First-principles data

pair of neutral C and S atoms in vacuum, lowest state found, referenced to the free atoms by scalar-relativistic LDA (remark: not checked against measurements) -> energy relative to the separated atoms at R = 0.07 Å 12342.3 eV, energy relative to the separated atoms at R = 0.1 Å 7310.6 eV, energy relative to the separated atoms at R = 0.125 Å 5140.4 eV, energy relative to the separated atoms at R = 0.2 Å 2309.8 eV, energy relative to the separated atoms at R = 0.25 Å 1503.1 eV, energy relative to the separated atoms at R = 0.3 Å 1011.0 eV
pair of neutral O and Cs atoms in vacuum, lowest state found, referenced to the free atoms by scalar-relativistic PBE0 (remark: not checked against measurements) -> energy relative to the separated atoms at R = 0.2 Å 7987.3 eV, energy relative to the separated atoms at R = 0.25 Å 4920.1 eV, energy relative to the separated atoms at R = 0.3 Å 3251.1 eV, energy relative to the separated atoms at R = 0.35 Å 2267.1 eV, energy relative to the separated atoms at R = 0.4 Å 1625.8 eV, energy relative to the separated atoms at R = 0.45 Å 1179.5 eV
an isolated pair of neutral Si and Fe atoms, lowest electronic state found, relative to the separate atoms by scalar-relativistic PBE0 (remark: not checked against measurements) -> energy relative to the separated atoms at R = 0.5 Å 736.5 eV, energy relative to the separated atoms at R = 0.6 Å 427.0 eV, energy relative to the separated atoms at R = 0.7 Å 260.2 eV, energy relative to the separated atoms at R = 0.8 Å 155.7 eV, energy relative to the separated atoms at R = 0.9 Å 92.34 eV, energy relative to the separated atoms at R = 1 Å 55.62 eV
pair of neutral Zn and Lu atoms in vacuum, lowest state found, referenced to the free atoms by scalar-relativistic LDA (remark: not checked against measurements) -> energy relative to the separated atoms at R = 1.4 Å 25.56 eV, energy relative to the separated atoms at R = 1.5 Å 16.93 eV, energy relative to the separated atoms at R = 1.6 Å 11.34 eV, energy relative to the separated atoms at R = 1.8 Å 5.156 eV, energy relative to the separated atoms at R = 2 Å 2.233 eV, energy relative to the separated atoms at R = 2.2 Å 0.563 eV
pair of neutral He and Ga atoms in vacuum, lowest state found, referenced to the free atoms by scalar-relativistic Hartree-Fock (remark: not checked against measurements) -> energy relative to the separated atoms at R = 0.07 Å 7599.7 eV, energy relative to the separated atoms at R = 0.1 Å 4460.3 eV, energy relative to the separated atoms at R = 0.125 Å 3119.4 eV, energy relative to the separated atoms at R = 0.15 Å 2280.5 eV, energy relative to the separated atoms at R = 0.2 Å 1312.0 eV, energy relative to the separated atoms at R = 0.25 Å 805.3 eV
pair of neutral Ti and Ga atoms in vacuum, lowest state found, referenced to the free atoms by scalar-relativistic PBE0 (remark: not checked against measurements) -> energy relative to the separated atoms at R = 2 Å 0.116 eV, energy relative to the separated atoms at R = 2.2 Å -0.980 eV
pair of neutral Ca and Lu atoms in vacuum, lowest state found, referenced to the free atoms by scalar-relativistic r2SCAN (remark: not checked against measurements) -> energy relative to the separated atoms at R = 0.7 Å 588.4 eV, energy relative to the separated atoms at R = 0.8 Å 353.5 eV, energy relative to the separated atoms at R = 0.9 Å 217.3 eV, energy relative to the separated atoms at R = 1 Å 137.9 eV, energy relative to the separated atoms at R = 1.1 Å 89.74 eV, energy relative to the separated atoms at R = 1.2 Å 59.85 eV
an isolated pair of neutral C and Sr atoms, lowest electronic state found, relative to the separate atoms by scalar-relativistic r2SCAN (remark: not checked against measurements) -> energy relative to the separated atoms at R = 0.9 Å 67.93 eV, energy relative to the separated atoms at R = 1 Å 40.64 eV, energy relative to the separated atoms at R = 1.1 Å 24.31 eV, energy relative to the separated atoms at R = 1.2 Å 14.58 eV, energy relative to the separated atoms at R = 1.3 Å 8.682 eV, energy relative to the separated atoms at R = 1.4 Å 5.019 eV
pair of neutral Ne and Ru atoms in vacuum, lowest state found, referenced to the free atoms by scalar-relativistic LDA (remark: not checked against measurements) -> energy relative to the separated atoms at R = 1.1 Å 42.17 eV, energy relative to the separated atoms at R = 1.2 Å 26.69 eV, energy relative to the separated atoms at R = 1.3 Å 16.87 eV, energy relative to the separated atoms at R = 1.4 Å 10.73 eV, energy relative to the separated atoms at R = 1.5 Å 6.727 eV, energy relative to the separated atoms at R = 1.6 Å 4.239 eV
an isolated pair of neutral Fe and Ta atoms, lowest electronic state found, relative to the separate atoms by scalar-relativistic LDA (remark: not checked against measurements; lacks spin-orbit coupling, which matters here) -> energy relative to the separated atoms at R = 1.6 Å -3.636 eV, energy relative to the separated atoms at R = 1.8 Å -5.768 eV
pair of neutral Cl and Xe atoms in vacuum, lowest state found, referenced to the free atoms by scalar-relativistic PBE0 (remark: not checked against measurements) -> energy relative to the separated atoms at R = 2 Å 3.958 eV, energy relative to the separated atoms at R = 2.2 Å 1.606 eV, energy relative to the separated atoms at R = 2.4 Å 0.510 eV, energy relative to the separated atoms at R = 2.6 Å 0.049 eV, energy relative to the separated atoms at R = 2.8 Å -0.108 eV
an isolated pair of neutral C and Kr atoms, lowest electronic state found, relative to the separate atoms by scalar-relativistic MP2 (remark: not checked against measurements) -> energy relative to the separated atoms at R = 1.5 Å 4.530 eV, energy relative to the separated atoms at R = 1.6 Å 2.976 eV, energy relative to the separated atoms at R = 1.8 Å 1.331 eV, energy relative to the separated atoms at R = 2 Å 0.608 eV, energy relative to the separated atoms at R = 2.2 Å 0.265 eV, energy relative to the separated atoms at R = 2.4 Å 0.096 eV
pair of neutral Al and Hf atoms in vacuum, lowest state found, referenced to the free atoms by scalar-relativistic MP2 (remark: not checked against measurements; lacks spin-orbit coupling, which matters here) -> energy relative to the separated atoms at R = 1.5 Å 13.88 eV, energy relative to the separated atoms at R = 1.6 Å 9.226 eV, energy relative to the separated atoms at R = 1.8 Å 3.895 eV, energy relative to the separated atoms at R = 2.2 Å -0.447 eV, energy relative to the separated atoms at R = 2.4 Å -1.204 eV
an isolated pair of neutral Si and Ti atoms, lowest electronic state found, relative to the separate atoms by scalar-relativistic PBE0 (remark: not checked against measurements) -> energy relative to the separated atoms at R = 1.6 Å 3.165 eV, energy relative to the separated atoms at R = 1.8 Å -0.120 eV, energy relative to the separated atoms at R = 2 Å -1.324 eV
pair of neutral V and Cu atoms in vacuum, lowest state found, referenced to the free atoms by scalar-relativistic Hartree-Fock (remark: not checked against measurements) -> energy relative to the separated atoms at R = 1.8 Å 3.675 eV, energy relative to the separated atoms at R = 2 Å 1.704 eV
pair of neutral Hf and Os atoms in vacuum, lowest state found, referenced to the free atoms by scalar-relativistic Hartree-Fock (remark: not checked against measurements; lacks spin-orbit coupling, which matters here) -> energy relative to the separated atoms at R = 1.1 Å 160.8 eV, energy relative to the separated atoms at R = 1.2 Å 97.08 eV, energy relative to the separated atoms at R = 1.3 Å 58.26 eV, energy relative to the separated atoms at R = 1.4 Å 34.47 eV, energy relative to the separated atoms at R = 1.5 Å 20.03 eV, energy relative to the separated atoms at R = 1.6 Å 11.48 eV
an isolated pair of neutral Ba atoms, lowest electronic state found, relative to the separate atoms by scalar-relativistic LDA (remark: not checked against measurements) -> energy relative to the separated atoms at R = 1.4 Å 90.43 eV, energy relative to the separated atoms at R = 1.5 Å 65.16 eV, energy relative to the separated atoms at R = 1.6 Å 46.31 eV, energy relative to the separated atoms at R = 1.8 Å 23.69 eV, energy relative to the separated atoms at R = 2 Å 11.77 eV, energy relative to the separated atoms at R = 2.2 Å 5.604 eV
pair of neutral Na and Sr atoms in vacuum, lowest state found, referenced to the free atoms by scalar-relativistic Hartree-Fock (remark: not checked against measurements) -> energy relative to the separated atoms at R = 3 Å 0.609 eV, energy relative to the separated atoms at R = 3.25 Å 0.285 eV, energy relative to the separated atoms at R = 3.5 Å 0.098 eV
pair of neutral Rh and Ag atoms in vacuum, lowest state found, referenced to the free atoms by scalar-relativistic r2SCAN (remark: not checked against measurements) -> energy relative to the separated atoms at R = 0.8 Å 573.6 eV, energy relative to the separated atoms at R = 0.9 Å 344.4 eV, energy relative to the separated atoms at R = 1 Å 215.3 eV, energy relative to the separated atoms at R = 1.1 Å 138.3 eV, energy relative to the separated atoms at R = 1.2 Å 89.46 eV, energy relative to the separated atoms at R = 1.3 Å 57.69 eV
an isolated pair of neutral O and Hf atoms, lowest electronic state found, relative to the separate atoms by scalar-relativistic CCSD(T) (remark: not checked against measurements) -> energy relative to the separated atoms at R = 0.5 Å 842.0 eV, energy relative to the separated atoms at R = 0.6 Å 458.6 eV, energy relative to the separated atoms at R = 0.7 Å 253.3 eV
pair of neutral Cu and Kr atoms in vacuum, lowest state found, referenced to the free atoms by scalar-relativistic PBE0 (remark: not checked against measurements) -> energy relative to the separated atoms at R = 2 Å 1.284 eV, energy relative to the separated atoms at R = 2.2 Å 0.575 eV, energy relative to the separated atoms at R = 2.4 Å 0.285 eV, energy relative to the separated atoms at R = 2.6 Å 0.154 eV
pair of neutral C and Al atoms in vacuum, lowest state found, referenced to the free atoms by scalar-relativistic r2SCAN (remark: not checked against measurements) -> energy relative to the separated atoms at R = 0.3 Å 866.4 eV, energy relative to the separated atoms at R = 0.35 Å 608.2 eV, energy relative to the separated atoms at R = 0.4 Å 433.8 eV, energy relative to the separated atoms at R = 0.45 Å 314.5 eV, energy relative to the separated atoms at R = 0.5 Å 231.9 eV, energy relative to the separated atoms at R = 0.6 Å 132.8 eV
pair of neutral W and Pb atoms in vacuum, lowest state found, referenced to the free atoms by scalar-relativistic LDA (remark: not checked against measurements; lacks spin-orbit coupling, which matters here) -> energy relative to the separated atoms at R = 2 Å 1.704 eV, energy relative to the separated atoms at R = 2.2 Å -1.525 eV, energy relative to the separated atoms at R = 2.4 Å -2.850 eV, energy relative to the separated atoms at R = 2.6 Å -3.195 eV
an isolated pair of neutral Te and Tl atoms, lowest electronic state found, relative to the separate atoms by scalar-relativistic MP2 (remark: not checked against measurements; lacks spin-orbit coupling, which matters here) -> energy relative to the separated atoms at R = 1.2 Å 149.1 eV, energy relative to the separated atoms at R = 1.3 Å 96.23 eV, energy relative to the separated atoms at R = 1.4 Å 62.40 eV, energy relative to the separated atoms at R = 1.5 Å 40.42 eV, energy relative to the separated atoms at R = 1.6 Å 25.93 eV, energy relative to the separated atoms at R = 1.8 Å 9.766 eV